First-principles data

YTlSeTe (P-6m2), (11-20) surface, 10.5 Å film
functional: HSE06
calculated band gap: 2.0 eV

RhGa4 (P-421c), (001) surface, 13.0 Å film
functional: PBEsol+DMFT
calculated band gap: 0.0 eV

SrSbS<sub>2</sub>I (P2<sub>1</sub>/m, #11)
functional: HISS
calculated band gap: 2.7 eV

cadmium iodide (CdI<sub>2</sub>) (P-3m1, #164), nanosheet, 2 layers
functional: HISS+SOC
calculated band gap: 3.4 eV
lab value: bulk CdI2 (phase not stated): band gap = 3.1 eV (bulk)